DFT results

| Formula | Symmetry | System | Method | Remark | Result |
|---|---|---|---|---|---|
| (0001) surface of β-Si$_3$N$_4$ bearing 6.0 NH$_2$ and 6.0 NH per square nanometer | - | band of the scissor of NH2 bonded to Hf and N (mixed with the scissor of NH2 bonded to Hf and Si; one mode per cell) at the reacting site after the step N-HfCl3* + N2H4 → N-HfCl2(NHNH2)* + HCl (earlier: HfCl4 binds at N-H and loses Cl as HCl), 1.5 nm² cell | r2SCAN+rVV10 | not checked against measurements; the product may have lower forms | IR band intensity per simulation cell (electric field along the surface normal) 7.3 km/mol |
| C | Fd-3m, cubic | substitutional Mg atom complexed with a substitutional N atom (MgC–NC), charge 0, spin 1/2, about Cs symmetry, nucleus: C with 3 C at 1.48 to 1.49 Å and 1 Mg at 1.84 Å, 3.0 Å from the atom with the most spin, mean of 2 alike | r2SCAN on HSE06 geometries | in a test radical the isotropic part was over 25% off the all-electron value | ¹³C Fermi contact term a 15.8 MHz; dipolar ¹³C hyperfine coupling constant T (A∥ = a$_{iso}$ + 2T) 11.0 MHz |
| zinc-blende InP | - | C substituting for P complexed with P on the In site (CP–PIn), charge -1, C3v symmetry, atom: the defect's C, with 1 P and 3 In as neighbours | r2SCAN | - | ω$_E$ (stiffest axis, all other atoms clamped) 684 cm-1; ν̃_E (intermediate-stiffness axis, all other atoms fixed) 392 cm-1; ν̃_E (softest axis, all other atoms fixed) 392 cm-1 |
| amorphous In-Zn mixed oxide with a molar In-to-Zn ratio of 5:1 | - | O atom (bonded to 3 In at 2.13 to 2.17 Å), defect-free, quenched sample 6 | r2SCAN with semicore states | such values missed their lab check; a learned potential made the glass | ¹⁷O QCC (C_Q) 3.06 MHz |
| the reaction MoF6* + B* → MoF5* + BF* on Mo(110) precovered with 23.2 B per nm² | - | 1.12 nm² cell | harmonic transition-state theory on optB88-vdW//rev-vdW-DF2 | the same calculation in rev-vdW-DF2 missed its lab check on clean surfaces' barriers; the path's real top is probably higher; only an estimate, as no saddle converged | base-10 logarithm of the per-site forward rate constant in s⁻¹ at 200 °C and unit coverages 10.7; base-10 logarithm of the per-site forward rate constant in s⁻¹ at 300 °C and unit coverages 11.3; base-10 logarithm of the per-site forward rate constant in s⁻¹ at 400 °C and unit coverages 11.6 |
| hafnon (HfSiO$_4$) | - | vanadium substituting for Hf, charge -1, spin 1, about Cs symmetry, nucleus: O with 1 Si at 1.62 Å, 1 V at 2.01 Å and 1 Hf at 2.20 Å, 2.01 Å from the atom with the most spin | HSE06 | - | isotropic ¹⁷O hyperfine constant A$_{iso}$ 5.64 MHz; anisotropic ¹⁷O hyperfine coupling constant b (A∥ = a + 2b) -0.85 MHz; ¹⁷O quadrupolar coupling constant C$_Q$ 3.14 MHz; η$_{EFG}$ 0.86; spin density integrated over the atom's Voronoi cell 0.026 electrons; PAW-sphere s spin population of the atom -0.001 electrons |
| monoclinic ZrO$_2$ | P2$_1$/c, monoclinic | N substituting for O complexed with N substituting for O (NO–NO), charge +1, spin 1/2, on the O site with 3 Zr at a mean 2.09 Å and the O site with 3 Zr at a mean 2.09 Å, about C1 symmetry, nucleus: Zr with 5 O at 2.10 to 2.19 Å and 2 N at 2.11 to 2.21 Å, 2.11 Å from the atom with the most spin | HSE06 | - | quadrupole interaction constant eQV_zz/h for zirconium-91 -45.5 MHz; η$_{EFG}$ 0.87; spin density integrated over the atom's Voronoi cell -0.002 electrons; PAW-sphere s spin population of the atom -0.001 electrons; d-orbital spin population in the atom's PAW sphere -0.005 electrons |
| α-cristobalite SiO$_2$(101) surface with 4.9 single silanol groups per nm² | - | band of the antisymmetric Hf-O stretch of OH bonded to Hf (one mode per cell) at the reacting site before the step Hf-O-H* + Zr(NMe2)4 → Hf-O-Zr(NMe2)3* + HNMe2 (earlier: HfCl4 binds at O-H and loses Cl as HCl, then H2O replaces the grafted group's Cl with OH, releasing HCl (three times)), 1.6 nm² cell | r2SCAN+rVV10 | such values missed their lab check in r2SCAN+rVV10; less sure, as it couples to atoms that were held | ω$_{harm}$ 552 cm-1; harmonic freq. (deuterated, H → D) 535 cm-1 |
| 4H-SiC | - | Be substituting for Si complexed with the H interstitial ($\mathrm{Be_{Si}}$–$\mathrm{H_{i}}$), 4H polytype, charge 0, spin 1/2, on the quasi-cubic site of Si, about C1 symmetry, nucleus: Si with 4 C at 1.87 to 1.90 Å, 1.87 Å from the atom with the most spin | HSE06 | the isotropic part lacks core polarization | ²⁹Si A-tensor principal component of least magnitude 15.9 MHz; intermediate-magnitude principal value of the ²⁹Si hyperfine tensor 19.5 MHz; largest-magnitude principal value of the ²⁹Si hyperfine tensor 19.7 MHz |
| wurtzite GaN | - | Ca substituting for Ga complexed with Sc substituting for Ga (CaGa–ScGa), charge +1, spin 1, about Cs symmetry, nucleus: Ga with 4 N at 1.92 to 1.96 Å, 1.96 Å from the atom with the most spin, mean of 2 alike | PBEsol on HSE06 geometries | - | e²qQ/h for ⁶⁹Ga 13.8 MHz; spin density integrated over the atom's Voronoi cell -0.001 electrons |
| amorphous In-Zn oxide (In:Zn = 1:3) | - | In atom (with a share of the trapped electrons; neighbours O at 2.16, 2.21, 2.25 and 2.45 Å; nearest metal In at 2.89 Å; 2.93 Å from the defect) at interstitial H (charge -1; as a hydroxyl; nearest metals Zn at 2.4 Å, Zn at 2.9 Å, In at 2.9 Å, Zn at 2.9 Å and In at 3.0 Å) | r2SCAN | a learned potential made the glass; it may ionize in a larger cell; metals trap two of the electrons, and in HSE06 such forms are almost never as stable as charge +1; includes a lasting rearrangement of the glass | Δn$_s$ in the atomic sphere relative to the same atom without the defect 0.18 |
| TiO$_2$(101) (anatase, clean surface) | - | O atom (bonded to N) of intact adsorbed N2O, coverage 0.86 per nm² | r2SCAN on r2SCAN+rVV10 geometries | - | Bader charge on O in the ground state -0.29 e |
| surface reaction HCOOH_ads → COOH_ads + H_ads on Ir(211) with 1.8 × 10¹⁴ cm⁻² of preadsorbed CH$_2$CHCH$_2$ | - | 1.09 nm² cell | r2SCAN+rVV10//rev-vdW-DF2 | not checked against measurements | ΔE$_{rxn}$ (species adsorbed separately) -1.02 eV |
| In-Ga-Zn oxide (amorphous, 3:2:1 metal atomic ratio) | - | O atom (bonded to 2 In and 1 Ga; 3.76 Å from the defect) at interstitial H (charge +1; as a hydroxyl; nearest metals In at 2.5 Å, In at 2.5 Å, In at 2.6 Å, In at 3.1 Å and Ga at 3.3 Å) | r2SCAN | not checked against measurements; a learned potential made the glass; without the cell's charged background, about 0.2 eV higher per unit of positive charge; with the core hole its sign may differ | initial-state O 1s core-level binding energy shift relative to the O average in the defect-free film -0.41 eV; defect-induced initial-state shift in the O 1s binding energy of the same atom 0.14 eV |
| TiSi$_2$ | Fddd, orthorhombic | vacancy-mediated migration of Ir, starting from Ir on Si's site and a vacancy of Si, whose lowest pair has Ir moved to Ti's site, axes a < b < c | r2SCAN | - | Bader charge of Ir in the lowest-energy configuration -1.65 e; magnetic moment of Ir in the lowest-energy state 0 μB; defect relaxation volume in the ground state -2.3 Å^3; d$_{min}$(Ir-Si) in the lowest-energy configuration 2.43 Å; d$_{min}$(Ir-Ti) in the lowest-energy configuration 2.63 Å |
| Si(110), with one H on each top Si atom | - | O atom (in CH3O2; bonded to H and C) of reacted HCOOH (turned into CH3O2 (with H from the slab, on Si)), coverage 0.80 per nm² | PBEsol ΔSCF on r2SCAN+rVV10 geometries | other products may be lower | O 1s binding energy (referenced to the vacuum level of the adsorbate-free surface, calibrated to one measured line) 537.77 eV |